* HCOOH(ads) → CHOH(ads) + O(ads) on Ru(10-15) at a PhEt precoverage of 1.8 nm⁻², 1.69 nm² cell, PhEt: ethylbenzene: optB88-vdW//rev-vdW-DF2 (remark: the same calculation in rev-vdW-DF2 missed its lab check on clean surfaces' barriers; the clean surface was searched harder than the layer; the clean surface's cell may differ in width) ΔΔE_TS (covered − clean, each vs. gas phase) 0.02 eV
* reaction MoCp(CO)2(NO)* → Mo(CO)2(NO)* + (Cp)* on Mo(321) precovered with 10.8 H per nm², slab area 1.67 × 10⁻¹⁴ cm² per cell: r2SCAN+rVV10//rev-vdW-DF2 (remark: the same calculation in rev-vdW-DF2 missed its lab check on clean surfaces' barriers; the barrier may be far too high, as the path may not begin at the reactant's lowest pose; only an estimate, as no saddle converged; the clean surface's value is doubtful) ΔΔE_TS (covered − clean, each vs. gas phase) 3.14 eV
* reaction Rh(EtCp)(cod)* → Rh(cod)* + (EtCp)* on Rh(111) precovered with 5.7 CO per nm², 1.57 nm² cell, cod: 1,5-cyclooctadiene: r2SCAN+rVV10//rev-vdW-DF2 (remark: the same calculation in rev-vdW-DF2 missed its lab check on clean surfaces' barriers; the clean surface's value is doubtful; the saddle is mainly another motion than the bond's breaking; the slab's lower magnetic state isn't used) ΔΔE_TS (covered − clean, each vs. gas phase) -1.54 eV